At the DFT (PBEsol) level, the N_{C} defect in rhombohedral Y₂CS in R-3m (on 1 of 7 sublattice sites) shows a substitution energy of -3.0 eV. According to r2SCAN+D3(BJ), the Fᵢ× defect in orthorhombic ordered Sn₀.₅Si₀.₅O₂ in Cmmm (24-atom host supercell) has a net spin magnetic moment per cell of 1 μB and a largest local spin magnetic moment μ_spin of 0.621 μB. According to optB86b-vdW, monoclinic Zr₃Sc₅Pb₈ in Cm (remark: doubtful: it includes the strain energy of another functional's geometry) has a ΔHf of -0.3 eV atom⁻¹. At the DFT (PBEsol) level, orthorhombic Sr₂Ga₃ in Fdd2 shows a N(E) within ~0.4 eV of EF of 0.538 states/eV per atom.